DFT results

Ru at the (114)[1-10] Σ9 STGB of fcc Ir, 0.8 solute atoms per nm²
functional: DFT (r2SCAN)
remark: this method missed its lab check; a lower structure may exist; the solute's site lies off the boundary plane
min. E_seg, E(most stable segregation site) − E(most stable site in bulk Ir): 0.00 eV